## NiRhCu6 (space group P4/mmm)
DFT-r2SCAN results
absorption of a small sphere in water (400 to 700 nm): 17 μm²/μm³
absorption of a small sphere in water (700 to 1350 nm): 4.8 μm²/μm³

## SrPd3In3 (space group P63/m)
DFT-r2SCAN results
absorption of a small sphere in water (400 to 700 nm): 25 μm²/μm³
absorption of a small sphere in water (700 to 1350 nm): 3.8 μm²/μm³

## orthorhombic BaIn3Sn (space group Cmcm, No. 63)
DFT-r2SCAN results
absorption of a small sphere in water (400 to 700 nm): 12 μm²/μm³
absorption of a small sphere in water (700 to 1350 nm): 4.6 μm²/μm³

## tetragonal BaRu4Si4 (space group P4_2/n, No. 86)
DFT-r2SCAN results
absorption of a small sphere in water (400 to 700 nm): 13 μm²/μm³
absorption of a small sphere in water (700 to 1350 nm): 5.7 μm²/μm³

## tetragonal SrIrPdGaSn (space group P4/nmm, No. 129)
DFT-r2SCAN results
absorption of a small sphere in water (400 to 700 nm): 28 μm²/μm³
absorption of a small sphere in water (700 to 1350 nm): 5.7 μm²/μm³

## Ca2MgGeN (space group P4/mmm)
DFT-r2SCAN results
absorption of a small sphere in water (400 to 700 nm): 13 μm²/μm³
absorption of a small sphere in water (700 to 1350 nm): 12 μm²/μm³

## tetragonal Co4Ni5 (space group I4/mmm, No. 139)
DFT-r2SCAN results
absorption of a small sphere in water (400 to 700 nm): 13 μm²/μm³
absorption of a small sphere in water (700 to 1350 nm): 3.2 μm²/μm³

## Sc5IrGa2 (space group I4/mcm)
DFT-r2SCAN results
absorption of a small sphere in water (400 to 700 nm): 19 μm²/μm³
absorption of a small sphere in water (700 to 1350 nm): 5.5 μm²/μm³